BaCaLaRuO6 [#4]
functional: DFT (r2SCAN)
volume: 15.4 Å³ per atom

AlV2BO8 [#82]
functional: DFT (r2SCAN)
volume: 16.8 Å³ per atom

Cs2PdBi2 intermetallic [#63]
functional: DFT (PBE)
volume: 43.2 Å³ per atom

scandium vanadium antimonide (ScV2Sb) [#225]
functional: DFT (r2SCAN)
volume: 17.9 Å³ per atom

yttrium monobromide (YBr) [#12]
functional: r2SCAN+rVV10
volume: 28.3 Å³ per atom

Ca2CoTeO6 [#14]
functional: DFT (r2SCAN)
volume: 11.7 Å³ per atom

Ba2TiPoO6 [#59]
functional: hybrid DFT (HSE06)
volume: 14.9 Å³ per atom

sulfur difluoride (SF2) [#92]
functional: r2SCAN+D4
volume: 18.0 Å³ per atom